## HCoOCl (space group P63mc), (11-20) surface, 6.6 Å film
HISS results
electron affinity (EA): 3.2 eV